Computed values

| formula | space group | system | method | remark | result |
|---|---|---|---|---|---|
| monoclinic ordered NiGe$_{0.25}$Si$_{0.75}$ | Pm | - | r2SCAN | - | N(E) within ~0.4 eV of E$_F$ 0.284 states/eV per atom |
| monoclinic MoTaSe$_4$ | Cm | two-dimensional structure, 1 layer | rVV10 | - | cleaving energy 0.49 J/m² |
| Hf3Zr3C2N2 | P1 | Se substituting for N (next to 4 Hf and 2 Zr), 1 in 6 | r2SCAN | doubtful: it includes the strain energy of another functional's geometry | energy of substitution 3.16 eV |
| monoclinic W$_2$NbS$_6$ | Cm | two-dimensional structure, 2 layers | PBE+D3(BJ) | - | N(E) within ~0.2 eV of E$_F$ 0.389 states/eV per atom |
| white tin (tin) | - | (110) slab, 10.3 Å film | PBEsol | - | mean NN distance 2.965 angstrom; separation of the film's two opposite outermost atomic planes 8.077 angstrom; minimum interatomic distance 2.948 angstrom |
| In2GaAlO6 | P-6m2 | neutral In vacancy, 30-atom cell, from the pure elements | PBE | - | defect formation energy 8.34 eV |
| monoclinic indium germanate | - | Ga$_{\mathrm{Ge}}$, 1 in 6 | PBE | - | net spin magnetisation per cell 1 μB; highest spin moment of any atom 0.286 μB |
| Nb8C5N | Cmmm | - | PW91 | - | N(E) within ~0.4 eV of E$_F$ 0.418 states/eV per atom |
| monoclinic ordered Ge$_{0.25}$Si$_{0.75}$ | C2/m | (001) slab, 13.4 Å film, hydrogen-capped | PBE | - | surface energy referenced to the bulk and molecular H$_2$ 0.495 J/m² |
| VMoN2 | P-6m2 | Sn substituting for Mo, 1 in 8 | PBEsol | doubtful: the average over energy may be far from the value at the Fermi level itself, and can even change the other way | N(E) within ~0.4 eV of E$_F$ 0.485 states/eV per atom |
| HfZr2TiNbN5 | Imm2 | - | r2SCAN | - | N(E) within ~0.4 eV of E$_F$ 0.379 states/eV per atom; mixing energy relative to HfTi$_3$NbN$_5$ and HfZr$_3$NbN$_5$ in the Imm2 structure 15.64 meV atom⁻¹ |
| hexagonal WTiN$_2$ | P-6m2 | (11-20) slab, 4.3 Å film | PBEsol | - | workfunction 4.10 eV |
| trigonal Hf$_2$P$_2$S | P-3m1 | - | HSE06@PBE | - | calculated min. direct gap 1.207 eV |
| tetragonal Ni$_2$Pt | I4/mmm | (110) slab, 3.7 Å film | PBEsol | - | N(E) within ~0.2 eV of E$_F$ 1.674 states/eV per atom; DOS spin polarization near E$_F$ -62.23 %; highest spin moment of any atom 0.766 μB |
| YBa2Cu3O7 | Pmmm | Cl substituting for O (site 3 of 4), 14.3% Cl | r2SCAN | doubtful | N(E) within ~0.4 eV of E$_F$ 0.332 states/eV per atom |
| Pb2ZrSnO6 | P4mm | - | PBE0 | - | calculated bandgap 4.18 eV |